Simulation summary

| crystal | system | theory | remark | result |
|---|---|---|---|---|
| bare NiAl(110) | surface Ni atom (bonded to 6 Al and 4 Ni, and to W of the adsorbate; 0.2 Å below the adsorbate-free surface's top heavy atom) beside intact adsorbed WCl5, coverage 1.08 per nm² | r2SCAN ΔSCF on r2SCAN+rVV10 geometries | its lab check passed, but had no case like this; may include a change of magnetic state | Ni 2p3/2 BE (vs. E$_F$, one-point calibration to experiment) 853.16 eV; Ni 2p3/2 CLS relative to the substrate component 0.29 eV; final-state contribution to the Ni 2p3/2 core-level shift relative to the substrate peak -0.14 eV |
| clean NiSi(010) surface (indexed in Pnma with b as the shortest axis) | surface Ni atom (bonded to 5 Si, and to Mo of the adsorbate; level with the adsorbate-free surface's top heavy atom) beside reacted Mo(CO)6 (split into C5MoO5 (on Ni and Si) and CO (on Ni)), coverage 0.89 per nm² | r2SCAN ΔSCF on r2SCAN+rVV10 geometries | its lab check passed, but had no case like this; the thin slab distorts; the surface is metastable, as it has a lower form; its calibration, in a metal, may not carry over; other products may be lower | Ni 2p3/2 BE (vs. E$_F$, one-point calibration to experiment) 852.78 eV |